revTPSS gives WO3 [P21/c] a harmonic mean of the directional hole effective masses of 2.085 m0. WC predicts that AsCaCdI [Pmm2, orthorhombic] (lattice parameters set to CaMgAsI values) (remark: doubtful) has a harmonic mean of the directional hole effective masses of 1.671 m0. AM05 gives HfO8Zr3 [P-4m2, tetragonal] (+2.4% uniaxial deformation along [110]) (remark: doubtful) a harmonic mean of the directional hole effective masses of 1.427 m0. r2SCAN meta-GGA gives AlB3N4 [Imm2, orthorhombic] (under 1.5 GPa pressure) (remark: doubtful) a harmonic mean of the directional hole effective masses of 1.077 m0. DFT (PBE) predicts that Ba3HfO9Sn2 [P4/mmm, tetragonal] (lattice parameters set to Ba3HfTi2O9 values) has a harmonic mean of the directional hole effective masses of 1.528 m0. r2SCAN meta-GGA gives a 2D sheet of SSeZr (+2% equibiaxial in-plane strain) a harmonic mean of the directional hole effective masses of 0.234 m0. PBE+D3(BJ) gives AlInSb2 [P-4m2, tetragonal] a harmonic mean of the directional hole effective masses of 0.083 m0. r2SCAN meta-GGA predicts that C2GaTa [P63mc, hexagonal] has a harmonic mean of the directional hole effective masses of 2.761 m0. DFT (PBE) gives GeI3Tl [Cmcm, orthorhombic] a harmonic mean of the directional hole effective masses of 0.490 m0. rev-vdW-DF2 predicts that bismuth ferrite [P4mm, tetragonal] (+1.6% biaxial strain in (001), no Poisson relaxation) (remark: doubtful) has a harmonic mean of the directional hole effective masses of 2.881 m0. DFT-LDA gives InN5Sc4 [R-3m, rhombohedral] (+1% uniaxial deformation along [11-20]) a harmonic mean of the directional hole effective masses of 0.379 m0, an E_strain of 1.265 meV per atom and a uniaxial stress (tension positive) of 3.798 GPa. DFT (PBEsol) gives SiO2 [C2] (-3% uniaxial strain along [010], other dimensions held) (remark: doubtful) a harmonic mean of the directional hole effective masses of 4.621 m0.